crystal	symmetry	system	functional	remark	change in defect formation energy at +2% biaxial strain in the (001) plane for charge state 0 [meV]
4H-SiC	-	$\mathrm{Ni_{Si}}$, ground-state configuration in each charge state	HSE06	it may have changed its form; not checked against measurements	-142
HfO$_{2}$	Pca2$_{1}$	($\mathrm{N_{O}}$–$\mathrm{V_{O}}$) defect complex, ground-state configuration in each charge state	HSE06	the supercell may bias an open shell's anisotropy; a charge isn't stable at this strain; not checked against measurements	64